Simulation summary

We ran strained cells' levels (r²SCAN, without spin-orbit coupling) on CuGaSnTe4 (I-4) (temperature: 600, bands: hse06, carriers: electrons, doping: 19) and found that its deformation potential constant E1 for electrons is 1.1 eV.
We ran the bands' velocities (r²SCAN, with PBEsol's spin-orbit correction) on trigonal Hf2N (P-3m1, trigonal) (spin-orbit: if heavy) and found that its plasma frequency ωp (r²SCAN, with any spin-orbit correction) is 4.13 eV.
When tetragonal Fe5Ni4Al (P4/m, tetragonal) is calculated with DFT (r2SCAN), the V/N is 11.5 Å^3/atom.
We ran DFT (r2SCAN) on rhombohedral NaNbO3 (R3c, rhombohedral) and found that its maximum electromechanical coupling coefficient k_t² is 36.9 %, its maximum longitudinal piezoelectric strain coefficient is 85.6 pC/N, its maximum longitudinal piezoelectric stress coefficient is 5.68 C/m2, its maximum e31,f is 7.33 C/m2, its largest g33 over all crystal orientations is 93.8 mV m/N and its maximum piezoelectric energy-harvesting FOM (e31,f)²/(ε_0ε_r) is 61.3 GPa.
We ran DFT (r2SCAN) on trigonal Li2Zr3N4 (P-3m1, trigonal) and found that its spectral width of the transparent region above the lowest plasmon frequency is 0.13 eV, its width of the hyperbolic energy window is 0.30 eV, its chroma C* is 14, its lightness L* is 65, its CIE a* is -11 and its CIELAB b* is 10.
We ran hybrid DFT (HSE06) on HgGaAlSiAs4 (Pc) and found that its V/N is 23.4 Å^3/atom.
We ran DFT (r2SCAN) on rhombohedral Tb4YN3 (R3m, rhombohedral) and found that its mass density is 8.16 g cm⁻³, its decomposition energy (negative if stable) is 31 meV atom⁻¹ and its D(EF) is 0.21 per eV per atom.
We ran r²SCAN+rVV10 on orthorhombic Sn2TeSe (Pmc21, orthorhombic) and found that its bulk modulus K is 28 GPa.
When rhombohedral NaTa3Ir3CuSnGeSb2 (R3m, rhombohedral) is calculated with hybrid DFT (HSE06) (remark: without scattering by electrons), the κL along a at 300 K (HSE06, BTE) is 2.11 W/(m K), the κ_lat along the b axis at 300 K from the phonon Boltzmann equation in HSE06 is 2.11 W/(m K), the HSE06 κph(300 K) along the crystallographic c axis from the Peierls–Boltzmann equation is 0.21 W/(m K), the HSE06-BTE average κ_lat at 300 K with no isotope scattering is 1.49 W/(m K) and the largest principal value of the lattice thermal conductivity tensor at 300 K (HSE06, phonon BTE) is 2.11 W/(m K).
We ran hybrid DFT (HSE06) on Mg2HgAs2 (Ibca) and found that its theoretical smallest direct gap is 0.85 eV.
When rhombohedral CsK8Br (R-3m, rhombohedral) is calculated with DFT (r2SCAN), the mass density is 1.22 g cm⁻³, the decomposition energy (negative if stable) is 14 meV atom⁻¹, the energy of cohesion is 1.28 eV per atom and the D(EF) is 0.65 per eV per atom.
When Hg2PoS (I-42d) is calculated with r²SCAN+rVV10, the formation energy per atom is -0.09 eV per atom.
We ran r²SCAN+U with independent particles and HSE06's gap, where absorption reaches 1 per μm on YMoO3 (Pnma) (gap: HSE06, wavelength: 633, thickness: 200) (remark: 0.30 eV above the gap) and found that its optical absorption edge taken at α = 1 μm⁻¹ is 3.16 eV.
When Ag2BeSnTe4 (I-4) is calculated with DFT (r2SCAN), the V/N is 30.3 Å^3/atom.
When monoclinic CdZnInSbTe2 (Cm, monoclinic) is calculated with r²SCAN+rVV10, the bulk modulus K is 45 GPa.
We ran hybrid DFT (HSE06) on Cu3Au3Ta2Se8 (R3m) and found that its total magnetic moment per atom is 0.00 Bohr magnetons per atom.
We ran DFT (r2SCAN) on monoclinic BiTiF7 (P21, monoclinic) and found that its total magnetic moment per atom is 0.00 Bohr magnetons per atom.
When monoclinic Ga2O3 is calculated with phonons at Γ and the response to a field (r²SCAN), the static dielectric constant εs (AMSET input) is 10.9 and the effective polar-optical-phonon (POP) energy is 67 meV.
We ran DFT (r2SCAN) on thiospinel ZnCo2S4 and found that its mass density is 4.70 g cm⁻³, its decomposition energy (negative if stable) is 5 meV atom⁻¹ and its energy of cohesion is 3.89 eV per atom.
We ran DFT (r2SCAN) on the (10-11) surface of Fe3CoSi4 (P31) and found that its E_surf is 2.11 J m-2.
We ran r²SCAN, of the electrons alone, at long wavelengths on brannerite-type MgV2O6 and found that its n_max − n_min is 0.381 and its refractive index is 2.162.
We ran DFT (r2SCAN) on rhombohedral Fe7O12 (R3, rhombohedral) and found that its total magnetic moment per atom is 0.00 Bohr magnetons per atom.
When monoclinic CdAlGe3Si3AsS (Cm, monoclinic) is calculated with DFT (r2SCAN), the a-axis lattice thermal conductivity at 300 K (r2SCAN, phonon BTE) is 9.44 W/(m K), the κph(300 K) parallel to b from the Peierls–Boltzmann equation at the r²SCAN level is 19.15 W/(m K), the lattice thermal conductivity along [001] at 300 K obtained by solving the BTE with r2SCAN force constants is 12.12 W/(m K), the phonon mean-free-path at a normalised accumulated thermal conductivity of 0.5 at 300 K (Peierls–Boltzmann equation, r²SCAN) is 147.0 nm, the Tr(κL)/3 of the isotopically pure material at 300 K (BTE, r2SCAN functional) is 14.50 W/(m K) and the four-phonon (4ph) share of scattering among the phonons responsible for heat transport at 300 K from the Peierls–Boltzmann equation in r2SCAN is 11.5 %.
We ran anisotropic Eliashberg theory in r²SCAN on monoclinic CuRuSe4 (P21/c, monoclinic) (spin-orbit: if heavy) and found that its r2SCAN superconducting critical temperature from the anisotropic Eliashberg equations with any spin–orbit coupling (SOC) correction applied is 0.0 K.